[r²SCAN] Ir [Fm-3m], cleavage through a sheet of Cr on Ir sites in the (111) plane, 1 Cr per 4 primitive in-plane unit cells (planar density 3.91 × 10¹⁴ cm⁻²), electrically neutral cell, cleaved between layers initially 2.22 Å apart, Cr on the relaxed fracture surface (remark: r2SCAN probably overstates the clean faces' magnetism): Bader charge on Cr = 1.06 e, minimum Cr-Ir distance = 2.719 angstrom, Cr height above the topmost host atom = 0.09 angstrom, Cr magnetic moment = 2.90 μ_B